Computed values

α-Zr5Si4, dilute-limit Os incorporation
functional: r²SCAN
ΔH_sol(Os): 0.30 eV
enthalpy of dissolution per Os atom at saturation: 1.06 eV
relaxation volume of the Os solute: -14.4 Å^3

lanthanum copper iron oxide La7Cu16FeO32 in C2, monoclinic
functional: r2SCANh
crystallographic density D_x: 6.51 g/cm³
formation energy ΔE_cp relative to the most competing phases: 30 meV per atom

intermetallic LiAg3Au3 in Cmmm, orthorhombic, (171) surface plane
functional: r²SCAN
electron work function: 4.48 eV

intermetallic Sc4Mg3 in I4/mmm, tetragonal
functional: r2SCAN+rVV10
mean specific surface energy of the Wulff polyhedron: 1.23 J m⁻²
dominant facet family's share of the equilibrium crystal shape (ECS) area: 27 %
flatness of the equilibrium crystal shape: 1.058
elongation of the Wulff polyhedron: 1
Wulff crystal sphericity: 0.95
formation energy of a 5 nm nanoparticle: 0.202 eV atom⁻¹

lanthanum indium oxide La2InO2 in I4/mmm, tetragonal, (105) surface plane
functional: GGA-PBEsol
electron work function: 2.71 eV

alpha-Mg3Bi2 in P-3m1, trigonal
functional: r²SCAN
atomic volume: 27.9 Å³ per atom

gallium bismuth arsenide Ga4BiAs3 in P-43m, cubic
functional: HSE06+D3
calculated energy band gap: 0.45 eV

Zn2SnGeAs4 in I-4
functional: r2SCAN+rVV10
modulus of rigidity: 39 GPa
Young modulus: 99 GPa

intermetallic HoPdSn in Pnma, orthorhombic, Vac(Sn)[0]
functional: r²SCAN
remark: 4f moments left out
net magnetic moment of the vacancy supercell relative to the pristine supercell: 0.00 Bohr magnetons

Ca2GaSbO6 in P21/c, monoclinic
functional: r²SCAN
modulus of rigidity: 90 GPa
Young modulus: 231 GPa

Heusler Co2FeGe in Fm-3m, cubic, (110) surface plane
functional: r²SCAN
remark: on (110), O next to Fe, H to Co and Fe
kinetic barrier to dissociative adsorption of H2O gas with the r2SCAN meta-GGA: 0.19 eV
kinetic barrier to dissociation of surface-bound H2O with the r2SCAN meta-GGA: 0.68 eV
E_TS(H2O dissociation, r²SCAN): 0.191 eV

neptunium tantalum oxide NpTaO4 in P2/c, monoclinic
functional: r²SCAN
elongation of the Wulff polyhedron: 1.46
flatness of the equilibrium crystal shape: 1.08
dominant facet family's share of the equilibrium crystal shape (ECS) area: 45 %
mean specific surface energy of the Wulff polyhedron: 0.946 J m⁻²
formation energy of a 5 nm nanoparticle: -3.262 eV atom⁻¹
Wulff crystal sphericity: 0.88

osmium beryllium tin arsenide OsBe15Sn16As32 in P-4, tetragonal
functional: r²SCAN
crystallographic density D_x: 5.35 g/cm³
formation energy ΔE_cp relative to the most competing phases: 43 meV per atom
cohesive energy (E_coh): 3.47 eV atom⁻¹
total density of states (TDOS) at E_F: 0.08 per eV per atom

Nb3N in Pnma, dilute P solute
functional: r²SCAN
enthalpy of solution of P substituting for N: -0.35 eV
enthalpy of solution of P substituting for N at the solubility limit: 2.56 eV
ΔV per P-for-N substitution: 10.9 Å^3

Mg2InSbO6 in R3
functional: G0W0 from r2SCAN, before the exciton
calculated fundamental gap from G0W0 without electron–hole interaction: 4.77 eV

Mg2TeO5 in Cmcm, orthorhombic, (110) surface plane
functional: r²SCAN
IP: 7.09 eV